formula & case & method & remark & result \\
\hline
o-HfO$_2$ (Pca2₁, polar) with 3.12% of O sites vacant and uncompensated & Hf$_{32}$O$_{62}$ supercell of a (111) film at +2% biaxial strain, uniform switching path where polar and spacer layers trade places in function & r²SCAN+rVV10 & not checked against measurements; another path to the same state is lower & polarization reversal barrier 82.4 meV per formula unit \\
wurtzite GaN alloyed with Zn and Hf at 16.7% and 16.7% of the cation sites, respectively & (0001) film, biaxial strain ε = +2%, one Ga$_{32}$Zn$_8$Hf$_8$N$_{48}$ quasirandom cell, lowest-lying unconstrained +P to −P path found, 48 f.u. & r2SCAN meta-GGA & not checked against measurements & polarization reversal barrier 75.8 meV per formula unit \\
polar orthorhombic (Pca21) HfO2 with Y on 6.25% of the cation sites and Ta on 6.25% of the cation sites & (001) film at +2% biaxial strain, one quasi-random Hf28Y2Ta2O64 cell, uniform polarization reversal with the polar and spacer layers swapping roles & HSE06 on r²SCAN+rVV10 geometries & not checked against measurements; the path passes a structure below both polar states; may be too low, as this method's own top may lie elsewhere & polarization reversal barrier 5.5 meV per formula unit \\
La-doped polar orthorhombic HfO$_2$ (Pca2₁) with La on 6.25% of cation sites and charge-compensating vacancies on 1.56% of O sites & (111) film, biaxial strain ε = -1%, one Hf$_{30}$La$_2$O$_{63}$ quasirandom cell, lowest-lying unconstrained +P to −P path found, 32 f.u. & DFT-LDA & not checked against measurements & polarization reversal barrier 38.6 meV per formula unit \\
wurtzite GaN alloyed with Be and Zr at 25% and 25% of the cation sites, respectively & zero stress, one Ga$_{24}$Be$_{12}$Zr$_{12}$N$_{48}$ SQS supercell, best unconstrained minimum-energy path found for switching 48 f.u. & r2SCAN meta-GGA & not checked against measurements & polarization reversal barrier 60.3 meV per formula unit \\
Pca2₁ HfO$_2$ with 6.25% Sn on the cation sites & (001)-oriented film at 0% epitaxial strain, biaxial, one Hf$_{30}$Sn$_2$O$_{64}$ special quasirandom structure, uniform switching in which polar layers become spacers and vice versa & r²SCAN+rVV10 & not checked against measurements & polarization reversal barrier 82.6 meV per formula unit; energy of the switched state referenced to the as-built state, dopants staying on the same sites 0.0 meV per formula unit; ½ΔP on switching, c-axis component 52.5 μC/cm² \\
polar orthorhombic (Pca21) HfO2 with Sc on 12.5% of the cation sites and compensating vacancies on 3.12% of the O sites & (111) film at 0% biaxial strain, one quasi-random Hf28Sc4O62 cell, uniform polarization reversal through the tetragonal structure & r²SCAN+rVV10 & not checked against measurements; the tetragonal structure is distorted & polarization reversal barrier 51.0 meV per formula unit; energy of the switched state referenced to the as-built state, dopants staying on the same sites 24.0 meV per formula unit; ½ΔP on switching, c-axis component 43.1 μC/cm²; OOP spontaneous polarization 25.1 μC/cm² \\
o-ZrO$_2$ (Pca2₁, polar) with 1.56% of O sites vacant and uncompensated & Zr$_{32}$O$_{63}$ supercell of a (111) film at -2% biaxial strain, uniform switching path where polar and spacer layers trade places in function & r²SCAN+rVV10 & not checked against measurements & polarization reversal barrier 33.1 meV per formula unit; energy of the switched state referenced to the as-built state, dopants staying on the same sites 7.8 meV per formula unit; ½ΔP on switching, c-axis component 58.9 μC/cm²; OOP spontaneous polarization 35.2 μC/cm² \\
wurtzite ZnO alloyed with Li and Al at 25% and 25% of the cation sites, respectively & zero stress, one Zn$_{24}$Li$_{12}$Al$_{12}$O$_{48}$ SQS supercell, best unconstrained minimum-energy path found for switching 48 f.u. & r2SCAN meta-GGA & not checked against measurements & polarization reversal barrier 34.1 meV per formula unit \\
polar orthorhombic (Pca21) ZrO2 with Sn on 6.25% of the cation sites & (111) film at +2% biaxial strain, one quasi-random Zr30Sn2O64 cell, lowest unconstrained path found for polarization reversal in 32 formula units & HSE06 on r²SCAN+rVV10 geometries & not checked against measurements; the saddle is unconfirmed & polarization reversal barrier 16.8 meV per formula unit \\
wurtzite AlN alloyed with Mg and Zr at 8.33% and 8.33% of the cation sites, respectively & (0001) film, biaxial strain ε = 0%, one Al$_{40}$Mg$_4$Zr$_4$N$_{48}$ quasirandom cell, lowest-lying unconstrained +P to −P path found, 48 f.u. & r2SCAN meta-GGA & not checked against measurements & polarization reversal barrier 79.1 meV per formula unit \\
Ba-doped polar orthorhombic Hf$_{0.5}$Zr$_{0.5}$O$_2$ (Pca2₁) with Ba on 6.25% of cation sites and charge-compensating vacancies on 3.12% of O sites & (001) layer under equibiaxial strain of -2%, one Hf$_{15}$Zr$_{15}$Ba$_2$O$_{62}$ special quasi-random cell, domain-wall-free switching through Pbcm with oxygen displaced across the cation layers & HSE06 on r²SCAN+rVV10 geometries & not checked against measurements & polarization reversal barrier 128.7 meV per formula unit \\